Computed values

| formula | symmetry | case | method | remark | ordinary Hall coefficient R0 at 295 K in a weak field parallel to a (negative for electron-like carriers) [×10⁻¹⁰ m³/C] | initial slope dρ_H/dB of the ordinary Hall resistivity at 295 K for B ∥ c (negative if electron-like) [×10⁻¹⁰ m³/C] | low-field ordinary Hall constant at 295 K, averaged over field directions (positive if hole-like) [×10⁻¹⁰ m³/C] |
|---|---|---|---|---|---|---|---|
| NiLaSi | I41md, no. 109 | structure optimized with r2SCAN | r2SCAN + spin-orbit coupling + Boltzmann transport with a constant relaxation time | the same calculation in r2SCAN missed its lab check on Hall coefficients for a constant mean free path; a component's sign depends on the scattering that is assumed | 5.14 | -0.186 | 3.37 |
| Zn7Nb6 | R-3m, no. 166 | structure optimized with r2SCAN | HSE06 + Boltzmann transport with a constant mean free path | the same calculation in r2SCAN missed its lab check | 5.37 | -27.4 | -5.55 |